Calculated properties

1. As4 La2 Ni3 (P-4m2): r²SCAN ρ_calc 7.46 g cm⁻³, energy relative to competing phases 24 meV/atom, crystal binding energy relative to isolated atoms 4.66 eV atom⁻¹, D(EF) 0.42 per eV per atom
2. Ge2 Mn2 Th1 (I4/mmm): r²SCAN ρ_calc 8.58 g cm⁻³, energy relative to competing phases -126 meV/atom, crystal binding energy relative to isolated atoms 4.63 eV atom⁻¹, D(EF) 0.26 per eV per atom
3. As3 Ga4 Sb1 (P-43m): r²SCAN ρ_calc 5.36 g cm⁻³, energy relative to competing phases 28 meV/atom, crystal binding energy relative to isolated atoms 3.18 eV atom⁻¹
4. Li5Fe4Si6O20 (P1): r2SCAN+U ρ_calc 2.97 g cm⁻³, energy relative to competing phases 58 meV/atom
5. Er3 N4 Zr1 (Cmmm): r²SCAN ρ_calc 10.09 g cm⁻³, energy relative to competing phases 2 meV/atom, D(EF) 0.14 per eV per atom
6. V6FeNi (Pm-3): r²SCAN ρ_calc 7.01 g cm⁻³, energy relative to competing phases 0 meV/atom, crystal binding energy relative to isolated atoms 4.80 eV atom⁻¹, D(EF) 0.69 per eV per atom
7. Sr2GdCu3O7 (Pmmm): r²SCAN ρ_calc 6.48 g cm⁻³, energy relative to competing phases 21 meV/atom, crystal binding energy relative to isolated atoms 5.07 eV atom⁻¹, D(EF) 0.18 per eV per atom
8. F7 Hf1 Sm1 (P21): r2SCAN+rVV10 ρ_calc 5.46 g cm⁻³, energy relative to competing phases 51 meV/atom
9. HgCdSeS (R3m): r2SCAN+rVV10 ρ_calc 6.53 g cm⁻³, energy relative to competing phases 37 meV/atom, crystal binding energy relative to isolated atoms 2.43 eV atom⁻¹
10. Ag1 Ba1 Te3 Y1 (Cmcm): r2SCAN+rVV10 ρ_calc 6.19 g cm⁻³, energy relative to competing phases -32 meV/atom, crystal binding energy relative to isolated atoms 4.37 eV atom⁻¹
11. Cu1 Sn1 Zr1 (Pnma): r²SCAN ρ_calc 8.12 g cm⁻³, energy relative to competing phases -28 meV/atom, crystal binding energy relative to isolated atoms 4.71 eV atom⁻¹, D(EF) 0.38 per eV per atom
12. Ba1 Bi1 Dy1 O6 Sr1 (F-43m): r²SCAN ρ_calc 7.35 g cm⁻³, energy relative to competing phases 53 meV/atom
13. Mg2 O7 Ru2 (I4122): r²SCAN ρ_calc 4.93 g cm⁻³, energy relative to competing phases 116 meV/atom, crystal binding energy relative to isolated atoms 4.94 eV atom⁻¹
14. Bi8 Se3 (R-3m): r2SCAN+rVV10 ρ_calc 8.91 g cm⁻³, energy relative to competing phases 7 meV/atom, crystal binding energy relative to isolated atoms 2.78 eV atom⁻¹, D(EF) 0.06 per eV per atom
15. Sc6 Se1 Te2 (C2/m): r²SCAN ρ_calc 4.89 g cm⁻³, energy relative to competing phases 28 meV/atom, crystal binding energy relative to isolated atoms 4.47 eV atom⁻¹, D(EF) 0.59 per eV per atom
16. In2 O9 Y4 (P21/c): r²SCAN ρ_calc 5.48 g cm⁻³, energy relative to competing phases 126 meV/atom, crystal binding energy relative to isolated atoms 6.19 eV atom⁻¹